1. cubic AuReTa6 (Pm-3, cubic): r2SCAN+rVV10 formation enthalpy -0.19 eV per atom
2. orthorhombic FeCu2O4 (Imma, orthorhombic): r2SCAN+U+rVV10 formation enthalpy -0.97 eV per atom
3. CrB-type NiB: r²SCAN formation enthalpy -0.24 eV per atom; vs experiment: formation enthalpy -46.4 kJ/mol (orthorhombic, 298 K)
4. ScFe10Si2 (Immm): r²SCAN formation enthalpy -0.19 eV per atom
5. orthorhombic NbZrSi (Pnma, orthorhombic): r²SCAN formation enthalpy -0.81 eV per atom
6. rhombohedral AlZnPS (R3m, rhombohedral): r²SCAN formation enthalpy -0.87 eV per atom
7. hexagonal BiCdAu2 (P-6m2, hexagonal): r²SCAN formation enthalpy -0.11 eV per atom
8. tetragonal GaNi2S3 (I-4m2, tetragonal): r²SCAN formation enthalpy -0.54 eV per atom
9. cubic MgY2Se4 (Fd-3m, cubic): HSE formation enthalpy -1.94 eV per atom
10. triclinic BiAg2KS3 (P-1, triclinic): r2SCAN+rVV10 formation enthalpy -0.54 eV per atom
11. hexagonal Sc2GeN (P63/mmc, hexagonal): r²SCAN formation enthalpy -1.44 eV per atom
12. orthorhombic InS2H (Pmn21, orthorhombic): r2SCAN+rVV10 formation enthalpy -0.49 eV per atom